Calculated properties

Calculations on neutral carbon on the cobalt site (CCo) in MgRhCo2C (space group P4/mmm, #123) (30-atom cell) with DFT-PBEsol yield a density of states within about 0.4 eV of the Fermi level of 0.859 states/eV per atom, a spin polarisation near the Fermi level of -29.35 %, a net spin moment of the cell of 5.298 μB and a largest spin moment on one atom of 0.678 μB.

With DFT-PBEsol, we obtain for Nb substituting for Zr in ZrTiZnGa (space group I-4m2) (1 in 8) a density of states within about 0.4 eV of the Fermi level of 0.752 states/eV per atom.

Calculations on a neutral Co vacancy (site 2 of 5) in NbWRuCo5 (space group Pmm2) (32-atom cell) with DFT-r2SCAN yield a density of states within about 0.4 eV of the Fermi level of 0.849 states/eV per atom.

With HSEsol, we obtain for Ag6TeO8 (space group R-3) a density of states within about 0.4 eV of the Fermi level of 0.299 states/eV per atom.

With DFT-HSE06, we obtain for Nb7ReRh8 (space group I4/mmm, #139) (middle pair) a density of states within about 0.4 eV of the Fermi level of 0.585 states/eV per atom.

With DFT-PBEsol, we obtain for tin at the arsenic position (SnAs) (site 1 of 2) in SrLaAs2O8 (space group I-4, #82) (1 in 4) a density of states within about 0.4 eV of the Fermi level of 0.849 states/eV per atom.

Calculations on Se substituting for S in Ba2S (space group P4/nmm) (1 in 8) with r²SCAN+SOC yield a density of states within about 0.4 eV of the Fermi level of 0.764 states/eV per atom.

Calculations on gold at the iridium position (AuIr) in MgIrZn (space group Imma, #74) (25% Au) with WC yield a density of states within about 0.4 eV of the Fermi level of 0.427 states/eV per atom.

Calculations on neutral indium on the arsenic site (InAs) (site 1 of 2) in In4NAs3 (space group Amm2, #38) (32-atom cell) with DFT-PBEsol yield a density of states within about 0.4 eV of the Fermi level of 0.200 states/eV per atom.

Calculations on Fe3Co2Ga3 (space group R3m, #160) with DFT-r2SCAN (remark: doubtful) yield a density of states within about 0.4 eV of the Fermi level of 0.699 states/eV per atom and a largest spin moment on one atom of 2.937 μB.

With DFT-PBEsol, we obtain for niobium at the zirconium position (NbZr) (3-fold site) in Zr3GeN2 (space group P63/mmc, #194) (1 in 18) a density of states within about 0.4 eV of the Fermi level of 0.343 states/eV per atom.

With AM05, we obtain for cobalt at the germanium position (CoGe) in L12 Ni3Ge (space group Pm-3m, #221) (1 in 8) a density of states within about 0.4 eV of the Fermi level of 0.872 states/eV per atom, a spin polarisation near the Fermi level of -26.45 %, a net spin moment of the cell of 5.616 μB and a largest spin moment on one atom of 1.995 μB.

Calculations on In substituting for Pd (next to 4 Ca and 8 Pd) in CaTaPd6 (space group P4/mmm) (1 in 24) with DFT-PBEsol (remark: doubtful) yield a density of states within about 0.4 eV of the Fermi level of 0.178 states/eV per atom.

Calculations on neutral ruthenium on the vanadium site (Ru(V)) in V6RuPd (space group Pm-3, #200) (32-atom cell) with DFT-HSE06 yield a density of states within about 0.4 eV of the Fermi level of 0.615 states/eV per atom.

With rev-vdW-DF2, we obtain for a neutral tellurium self-interstitial (Te(i)) in ZrPdTe4 (space group P-3m1, #164) (24-atom cell) a density of states within about 0.4 eV of the Fermi level of 0.519 states/eV per atom.

With DFT-HSE06, we obtain for gallium at the aluminum position (GaAl) (site 6 of 9) in Pt4Cu2Al9 (space group P3m1, #156) (1 in 27) a density of states within about 0.4 eV of the Fermi level of 0.162 states/eV per atom.

With DFT-r2SCAN, we obtain for Hf2GaN (space group P63/mmc, #194) a density of states within about 0.4 eV of the Fermi level of 0.295 states/eV per atom.

With DFT-r2SCAN, we obtain for a neutral C vacancy (site 3 of 3) in Ti5Nb3C4 (space group Cm) (24-atom cell) a density of states within about 0.4 eV of the Fermi level of 0.660 states/eV per atom.

With DFT-PBEsol, we obtain for a neutral missing zinc atom (VZn) (4-fold site) in LaZn3Si (space group I4mm, #107) (25-atom cell) a density of states within about 0.4 eV of the Fermi level of 0.345 states/eV per atom.

Calculations on Al substituting for Cr in Hf2CrN3 (space group P-3m1) (1 in 8) with DFT-r2SCAN yield a density of states within about 0.4 eV of the Fermi level of 0.273 states/eV per atom, a spin polarisation near the Fermi level of -21.71 %, a net spin moment of the cell of 14.17 μB and a largest spin moment on one atom of 2.186 μB.

Calculations on TaIr5 (space group Cmmm, #65) with DFT-PBEsol yield a density of states within about 0.4 eV of the Fermi level of 0.682 states/eV per atom.

With DFT-r2SCAN, we obtain for Mn2Pd3Au6 (space group C2/m, #12) a density of states within about 0.4 eV of the Fermi level of 0.346 states/eV per atom, a spin polarisation near the Fermi level of -17.27 % and a largest spin moment on one atom of 4.238 μB.

With optB88-vdW, we obtain for Nb3Au2 (space group I4/mmm, #139) a density of states within about 0.4 eV of the Fermi level of 0.672 states/eV per atom.

With DFT-r2SCAN, we obtain for platinum at the palladium position (PtPd) (next to 8 Pd and 4 Sn) in Pd2AgSn (space group P4/mmm, #123) (1 in 16) a density of states within about 0.4 eV of the Fermi level of 0.466 states/eV per atom.

Calculations on CaIrP (space group P213, #198) with HSE12s yield a density of states within about 0.4 eV of the Fermi level of 0.190 states/eV per atom.

With N12, we obtain for antimony at the cobalt position (SbCo) in Heusler Co2FeSi (1 in 16) a density of states within about 0.4 eV of the Fermi level of 1.237 states/eV per atom, a spin polarisation near the Fermi level of -67.66 % and a largest spin moment on one atom of 2.611 μB.

Calculations on ZrNi2Si2 (space group I4/mmm, #139) with HISS yield a density of states within about 0.4 eV of the Fermi level of 0.341 states/eV per atom.

With DFT (LDA), we obtain for gallium at the aluminum position (GaAl) in BaPd2Al (space group R-3m, #166) (1 in 8) a density of states within about 0.4 eV of the Fermi level of 0.454 states/eV per atom.

With TM, we obtain for neutral platinum on the magnesium site (PtMg) in MgTiPtPd (space group F-43m, #216) (32-atom cell) a density of states within about 0.4 eV of the Fermi level of 0.756 states/eV per atom.

Calculations on TiCo2Al3 (space group P4/mmm, #123) with DFT-HSE06 yield a density of states within about 0.4 eV of the Fermi level of 0.343 states/eV per atom.

With WC, we obtain for MnFe2Pt2Ni5 (space group C2/m, #12) a density of states within about 0.4 eV of the Fermi level of 0.882 states/eV per atom, a spin polarisation near the Fermi level of -41.89 % and a largest spin moment on one atom of 3.499 μB.

Calculations on Nb5Pt3O (space group P63/mcm) with DFT-PBEsol yield a density of states within about 0.4 eV of the Fermi level of 0.732 states/eV per atom.